Calculated properties

compound  system  method  remark  energy relative to 0.667 rock-salt MgO + 0.333 wurtzite BeO [meV per formula unit]
B1-MgO/B1-BeO (111) superlattice  4/2 cation-layer stacking, stress-free  LDA  not checked against measurements; the rock-salt cell is partly reconstructed  242.4